## capture of a free electron by vapor-phase SiF4(NH3) with dissociation to SiF4⁻ + NH3
r2SCAN-D4//ωB97X-D3(BJ) results
remark: not checked against measurements
0 K thermochemical limit for the reaction: 0.56 eV

## gas-phase dissociative electron attachment e⁻ + MoO2Cl2(NMe3) → MoOCl2(NMe3)⁻ + O
B2GP-PLYP-D3(BJ)//ωB97X-D3(BJ) results
remark: not checked against measurements
0 K thermochemical limit for the reaction: 5.05 eV

## loss of H⁻ from CHBrI2 on gas-phase electron attachment to leave neutral CBrI2
PBE0-D3(BJ)//ωB97X-D3(BJ) results
remark: not checked against measurements
0 K thermochemical limit for the reaction: 3.14 eV

## electron-impact cracking of WOCl2 gas to WOCl⁺ + Cl + 2e⁻
PBE0-D3(BJ)//ωB97X-D3(BJ) results
remark: not checked against measurements; a ground state's spin is unsure
0 K thermochemical limit for the reaction: 13.17 eV

## the gas-phase dissociative ionization e⁻ + SnMeBr3 → SnBr3 + CH3⁺ + 2 e⁻
PBE0-D3(BJ)//ωB97X-D3(BJ) results
remark: not checked against measurements
0 K thermochemical limit for the reaction: 12.66 eV

## the gas-phase dissociative ionization e⁻ + disilazane → SiH3NHSiH2⁺ + H + 2 e⁻
CCSD(T)//ωB97X-D3(BJ) results
remark: not checked against measurements
0 K thermochemical limit for the reaction: 10.46 eV

## gas-phase dissociative electron attachment e⁻ + ReO2(NMe2) → ReO2⁻ + NMe2
PBE0-D3(BJ)//ωB97X-D3(BJ) results
remark: not checked against measurements
0 K thermochemical limit for the reaction: 1.96 eV

## electron-impact cracking of ReOBr gas to ReO⁺ + Br + 2e⁻
B2GP-PLYP-D3(BJ)//ωB97X-D3(BJ) results
remark: not checked against measurements; a ground state's spin is unsure
0 K thermochemical limit for the reaction: 12.99 eV

## gas-phase dissociative electron attachment e⁻ + Te(SiMe3)F → TeF⁻ + SiMe3
r2SCAN-D4//ωB97X-D3(BJ) results
remark: not checked against measurements
0 K thermochemical limit for the reaction: 0.65 eV

## the gas-phase dissociative electron attachment e⁻ + Sn(OtBu) → Sn⁻ + OtBu
PBE0-D3(BJ)//ωB97X-D3(BJ) results
remark: not checked against measurements
0 K thermochemical limit for the reaction: 1.88 eV

## the gas-phase dissociative ionization e⁻ + Mg(NH2)(NEt2) → Mg(NH2)⁺ + NEt2 + 2 e⁻
r2SCAN-D4//ωB97X-D3(BJ) results
remark: not checked against measurements
0 K thermochemical limit for the reaction: 9.95 eV

## gas-phase dissociative ionization e⁻ + HNEt2 → CH3CH2NHCH2⁺ + CH3 + 2 e⁻, parent molecule: diethylamine
CCSD(T)//ωB97X-D3(BJ) results
0 K thermochemical limit for the reaction: 9.13 eV

## gas-phase dissociative electron attachment e⁻ + LaCl2(NEtMe) → LaCl(NEtMe) + Cl⁻
PBE0-D3(BJ)//ωB97X-D3(BJ) results
remark: not checked against measurements
0 K thermochemical limit for the reaction: 1.84 eV

## gas-phase dissociative ionization e⁻ + Zr(NH2)(NMe2)2 → Zr(NMe2)2 + NH2⁺ + 2 e⁻
ωB97M-V//ωB97X-D3(BJ) results
remark: not checked against measurements; a ground state's spin is unsure; spin-contaminated
0 K thermochemical limit for the reaction: 15.54 eV

## gas-phase dissociative ionization e⁻ + WOCl4(SMe2) → WOCl3(SMe2) + Cl⁺ + 2 e⁻
PBE0-D3(BJ)//ωB97X-D3(BJ) results
remark: not checked against measurements
0 K thermochemical limit for the reaction: 15.36 eV

## the gas-phase dissociative ionization e⁻ + OsI3 → OsI2⁺ + I + 2 e⁻
PBE0-D3(BJ)//ωB97X-D3(BJ) results
remark: not checked against measurements
0 K thermochemical limit for the reaction: 10.66 eV

## gas-phase ion-pair formation e⁻ + AlMe3(NHMe2) → AlMe2(NHMe2)⁺ + CH3⁻ + e⁻
r2SCAN-D4//ωB97X-D3(BJ) results
remark: not checked against measurements
0 K thermochemical limit for the reaction: 8.33 eV

## the gas-phase dissociative electron attachment e⁻ + SiH2(OtBu) → SiH(OtBu) + H⁻
ωB97M-V//ωB97X-D3(BJ) results
remark: not checked against measurements
0 K thermochemical limit for the reaction: 1.43 eV

## gas-phase dissociative electron attachment e⁻ + MoCpBr2 → MoCpBr + Br⁻
ωB97M-V//ωB97X-D3(BJ) results
remark: not checked against measurements
0 K thermochemical limit for the reaction: 0.06 eV

## the gas-phase dissociative ionization e⁻ + As(OMe) → As + OCH3⁺ (rearranged) + 2 e⁻
CCSD(T)//ωB97X-D3(BJ) results
remark: not checked against measurements
0 K thermochemical limit for the reaction: 9.79 eV

## gas-phase dissociative ionization e⁻ + Sc(OMe) → Sc + OCH3⁺ (rearranged) + 2 e⁻
r2SCAN-D4//ωB97X-D3(BJ) results
remark: not checked against measurements
0 K thermochemical limit for the reaction: 12.04 eV

## the gas-phase dissociative ionization e⁻ + Sb(vinyl) → Sb⁺ + C2H3 + 2 e⁻
CCSD(T)//ωB97X-D3(BJ) results
remark: not checked against measurements; an atom's spin-orbit lowering may be too small
0 K thermochemical limit for the reaction: 11.08 eV

## gas-phase dissociative ionization e⁻ + Ru(MeCp) → Ru + MeCp⁺ + 2 e⁻
ωB97M-V//ωB97X-D3(BJ) results
remark: not checked against measurements; an atom's spin-orbit lowering may be too small; a ground state's spin is unsure
0 K thermochemical limit for the reaction: 11.26 eV

## gas-phase dissociative electron attachment e⁻ + BH(NMe3) → B(NMe3) + H⁻
PBE0-D3(BJ)//ωB97X-D3(BJ) results
remark: not checked against measurements; a ground state's spin is unsure
0 K thermochemical limit for the reaction: 2.88 eV

## gas-phase dissociative ionization e⁻ + InH3(OMe2) → InH3 + Me2O⁺ + 2 e⁻
PBE0-D3(BJ)//ωB97X-D3(BJ) results
remark: not checked against measurements
0 K thermochemical limit for the reaction: 10.11 eV

## the gas-phase dissociative electron attachment e⁻ + SnMe2(OH)2 → SnMe(OH)2⁻ + CH3
PBE0-D3(BJ)//ωB97X-D3(BJ) results
remark: not checked against measurements
0 K thermochemical limit for the reaction: 0.63 eV

## the gas-phase ion-pair formation e⁻ + YH2(NH2) → YH2⁺ + NH2⁻ + e⁻
r2SCAN-D4//ωB97X-D3(BJ) results
remark: not checked against measurements
0 K thermochemical limit for the reaction: 9.87 eV

## dissociative electron attachment to gas-phase SiOI yielding SiO⁻ + I
CCSD(T)//ωB97X-D3(BJ) results
remark: not checked against measurements
0 K thermochemical limit for the reaction: 0.35 eV

## gas-phase ion-pair dissociation e⁻ + GeCl2(C2H4) → GeCl(C2H4)⁺ + Cl⁻ + e⁻
CCSD(T)//ωB97X-D3(BJ) results
remark: not checked against measurements
0 K thermochemical limit for the reaction: 7.19 eV

## the gas-phase dissociative ionization e⁻ + BH2(OEt) → BH2 + OEt⁺ (rearranged) + 2 e⁻
PBE0-D3(BJ)//ωB97X-D3(BJ) results
remark: not checked against measurements
0 K thermochemical limit for the reaction: 12.18 eV

## gas-phase ion-pair dissociation e⁻ + Si2H3 → SiH2Si⁺ + H⁻ + e⁻, parent molecule: disilenyl radical
B2GP-PLYP-D3(BJ)//ωB97X-D3(BJ) results
remark: not checked against measurements
0 K thermochemical limit for the reaction: 9.92 eV

## gas-phase dissociative ionization e⁻ + Ru(acac)(CO) → Ru(CO)⁺ + acac + 2 e⁻, acac: acetylacetonato
B2GP-PLYP-D3(BJ)//ωB97X-D3(BJ) results
remark: not checked against measurements
0 K thermochemical limit for the reaction: 11.58 eV